DFT results

At the DFT-r2SCAN level, the recoil ejection of ZnCl from the surface of initially bare wurtzite ZnO(10-10), then modified (O replaced by 2 Cl: 1.5 per nm²) (kick along the outward normal to the group ZnCl as a whole with ligands that it shared with its neighbours, which has 2 Zn-O, 1 Zn-Cl and 2 Cl-Zn bonds to the surface and whose Zn lies 2.85 Å below the highest atom, 1.34 nm² cell at 0 K) shows a mean Bader charge on the bonded Cl neighbors before the kick of -0.61 e, a mean Bader charge on the bonded O neighbors before the kick of -1.27 e and a mean Bader charge on the bonded Zn neighbors before the kick of 1.25 e.